| Compound | Space group | Case | Theory | Result |
|---|---|---|---|---|
| NaSiSe<sub>2</sub> | #13 | - | r²SCAN | crystal density 3.38 g cm⁻³; energy relative to competing phases 23 meV/atom; E<sub>coh</sub> 3.55 eV/atom |
| Ta2OsHg | P4/nmm | - | r²SCAN | crystal density 17.58 g cm⁻³; energy relative to competing phases 194 meV/atom; E<sub>coh</sub> 6.21 eV/atom; density of states at the Fermi energy 0.51 per eV per atom |
| NbSr<sub>3</sub>LiO<sub>6</sub> | #167 | - | GGA-PBEsol | crystal density 5.01 g cm⁻³; energy relative to competing phases -17 meV/atom |
| Bi<sub>3</sub>Ba<sub>7</sub>NaSe<sub>3</sub> | #146 | - | r²SCAN | crystal density 5.61 g cm⁻³; energy relative to competing phases 67 meV/atom; E<sub>coh</sub> 3.71 eV/atom |
| MgCuSr<sub>3</sub>P<sub>2</sub>F<sub>3</sub> | #164 | - | r²SCAN | crystal density 4.04 g cm⁻³; energy relative to competing phases 21 meV/atom; E<sub>coh</sub> 4.50 eV/atom |
| BaGe2O5 | Cmce | - | r²SCAN | crystal density 6.13 g cm⁻³; energy relative to competing phases 29 meV/atom; E<sub>coh</sub> 5.24 eV/atom |
| Bi<sub>6</sub>LaSbS<sub>12</sub> | #11 | - | r²SCAN+rVV10 | crystal density 6.35 g cm⁻³; energy relative to competing phases 13 meV/atom; E<sub>coh</sub> 3.65 eV/atom |
| Sn<sub>2</sub>In<sub>2</sub>Ba<sub>3</sub>Br<sub>2</sub> | #194 | - | GGA-PBEsol | crystal density 5.59 g cm⁻³; energy relative to competing phases 31 meV/atom; density of states at the Fermi energy 0.08 per eV per atom |
| IrTi<sub>4</sub>Se<sub>8</sub> | #164 | - | r²SCAN | crystal density 6.35 g cm⁻³; energy relative to competing phases 76 meV/atom; E<sub>coh</sub> 4.68 eV/atom; density of states at the Fermi energy 0.49 per eV per atom |
| Li<sub>2</sub>H<sub>4</sub>SeO<sub>6</sub> | #12 | - | r²SCAN+D4 | crystal density 3.22 g cm⁻³; energy relative to competing phases 89 meV/atom |
| Hf<sub>2</sub>Sc<sub>3</sub>N<sub>5</sub> | #166 | - | r²SCAN | crystal density 8.15 g cm⁻³; energy relative to competing phases 10 meV/atom; E<sub>coh</sub> 7.01 eV/atom; density of states at the Fermi energy 0.19 per eV per atom |
| PoO(TeO3) | Ima2 | - | r²SCAN+rVV10 | crystal density 6.93 g cm⁻³; energy relative to competing phases 14 meV/atom; E<sub>coh</sub> 3.85 eV/atom |
| BaSrCaH4Cl2 | I4mm | - | r²SCAN | crystal density 3.33 g cm⁻³; energy relative to competing phases 36 meV/atom; E<sub>coh</sub> 3.40 eV/atom |
| Bi<sub>2</sub>La<sub>3</sub>Se | #164 | - | r²SCAN+rVV10 | crystal density 7.55 g cm⁻³; energy relative to competing phases 16 meV/atom; E<sub>coh</sub> 5.03 eV/atom; density of states at the Fermi energy 0.36 per eV per atom |
| MnCaTeO<sub>6</sub> | #149 | - | r²SCAN+U | crystal density 4.74 g cm⁻³; energy relative to competing phases -67 meV/atom |
| V<sub>2</sub>Cu<sub>5</sub>CaO<sub>12</sub> | #11 | - | r²SCAN | crystal density 4.72 g cm⁻³; energy relative to competing phases 187 meV/atom; E<sub>coh</sub> 4.72 eV/atom; density of states at the Fermi energy 0.22 per eV per atom |
| Zr2VAl3 | P63/mmc | - | r²SCAN | crystal density 4.86 g cm⁻³; energy relative to competing phases 22 meV/atom; E<sub>coh</sub> 4.98 eV/atom; density of states at the Fermi energy 0.21 per eV per atom |
| Cd<sub>17</sub>Te<sub>2</sub> | #150 | - | r²SCAN+rVV10 | crystal density 7.71 g cm⁻³; energy relative to competing phases 66 meV/atom; E<sub>coh</sub> 1.50 eV/atom; density of states at the Fermi energy 0.21 per eV per atom |
| hexagonal Nb4GdSe8 | P6_3/mmc | - | r²SCAN | crystal density 6.27 g cm⁻³; energy relative to competing phases -10 meV/atom; E<sub>coh</sub> 5.11 eV/atom; density of states at the Fermi energy 0.24 per eV per atom |
| HeZr<sub>10</sub>Si<sub>6</sub> | #189 | no spin | r²SCAN | crystal density 5.75 g cm⁻³; E<sub>coh</sub> 5.69 eV/atom; density of states at the Fermi energy 0.425 per eV per atom |
| Hg<sub>4</sub>MgS<sub>5</sub> | #119 | - | r²SCAN+rVV10 | crystal density 6.57 g cm⁻³; energy relative to competing phases 50 meV/atom; E<sub>coh</sub> 2.50 eV/atom |
| PtSiS | #29 | - | GGA-PBEsol | crystal density 8.83 g cm⁻³; energy relative to competing phases -110 meV/atom |
| Ni<sub>9</sub>Co | #63 | - | r²SCAN | crystal density 9.19 g cm⁻³; density of states at the Fermi energy 1.12 per eV per atom |
| Al<sub>6</sub>Au<sub>3</sub>CuPd<sub>6</sub>Ni<sub>2</sub> | #8 | - | r²SCAN | crystal density 10.18 g cm⁻³; energy relative to competing phases 68 meV/atom; E<sub>coh</sub> 4.45 eV/atom; density of states at the Fermi energy 0.32 per eV per atom |